DFT results

Compound  Space group  System  Functional  Theoretical energy gap [eV]  experimental value
KSCN  Pbcm  -  HSE06  5.25  -
lanthanum metaphosphate  C2221  -  HSE06  7.51  -
RbNa2Au3Bi2  R-3m  -  r2SCAN+rVV10  0.15  -
Y4Al2O  I4/mmm  -  r2SCAN+rVV10  0.00  -
Ba7SrW8N24  P1  -  HSE06  2.34  -
Sc6ReO12  R-3  -  HSE06  1.75  -
Ti2CSb  P63/mmc  -  r2SCAN  0.00  -
BaAlBO4  Cm  -  HSE06  6.06  -
Sr32HfV7N32  P1  -  HSEsol  0.66  -
NaOCN  R3m  -  HSE06  5.98  -
Chevrel phase InMo6Se8  R-3  -  r2SCAN  0.00  band gap = 0 eV (Mo6PbS8 type, a metal, no gap)
Ag2MgSiS4  I-42m  -  HSE06  2.67  -
Lu24Cu7MoO48  P1  -  r2SCAN+U  0.60  -
Ti16Ge2Si14B  P1  NM calculation  r2SCAN  0.00  -
ordered Mg0.5Cd0.5Te  P-4m2  -  HSE06  2.31  -
Ca8In15SbO32  Cm  NM calculation  r2SCANh  2.10  -
ScIn3S6  R-3  NM calculation  r2SCAN+rVV10  1.71  -
In7GaAl24P32  P-43m  -  r2SCANh  2.50  -
PaOs  Cmcm  -  r2SCAN  0.00  -
GeSi3O8  Immm  -  an optimally tuned hybrid with spin-orbit coupling  7.61  -
HfTi2N  C2/m  -  r2SCAN  0.00  -
rubidium oxalate  Pbam  -  DD-r2SCANH with spin-orbit coupling  7.23  -
Ta2CTe2  P-3m1  -  LDA  0.00  -
InAsO3  R3m  -  HSE06  4.22  -